| crystal | symmetry | theory | bulk elastic modulus [GPa] |
|---|---|---|---|
| triclinic CuC6N2H16Br4 | #2 | r2SCAN+rVV10 | 13 |